DFT results

According to r2SCAN, Sr2CaSnTe4 [P2/m] (remark: doubtful) has an electron effective mass m* of 0.39 m0.

At the r2SCAN level, Zn2Mg3S3Se2 [Cm] shows an electron effective mass m* of 0.22 m0.

At the HISS level, PtPN [P2_13] shows an electron effective mass m* of 0.64 m0.

According to optB86b-vdW, Be2LiNaAs2 [P-3m1] has an electron effective mass m* of 0.38 m0.

At the PBEsol level, B5PAs2Sb2 [Imm2] (remark: doubtful) shows an electron effective mass m* of 0.35 m0.

According to PBEsol, SnIrMnTi [F-43m] (remark: doubtful: the gap is so narrow that the bands may be inverted) has an electron effective mass m* of 0.68 m0.

According to PBEsol, Al6PAs5 [P3m1] has an electron effective mass m* of 0.41 m0.

According to TASK, AgScSe2 [P3m1] has an electron effective mass m* of 0.96 m0.

At the PBEsol level, InRb2KF4 [Pm] (remark: doubtful) shows an electron effective mass m* of 0.68 m0.

At the LDA level, YSbV2O8 [I-4m2] shows an electron effective mass m* of 1.30 m0.

At the r2SCAN+D3(BJ)-ATM level, scandium niobate (ScNbO4) [Pnc2] shows an electron effective mass m* of 2.53 m0.

At the MS-B86bl level, TaLiTe2 [P6_3/mmc] shows an electron effective mass m* of 0.41 m0.

At the r2SCAN level, CdCaRb2As2 [P-4m2] shows an electron effective mass m* of 0.14 m0.

According to AK13, NiMg5O6 [C2/m] (remark: doubtful) has an electron effective mass m* of 5.13 m0.

According to PBEsol+D3, BaGaPO [P3m1] has an electron effective mass m* of 0.29 m0.

At the PBEsol level, InCd2KTe4 [I-42m] shows an electron effective mass m* of 0.10 m0.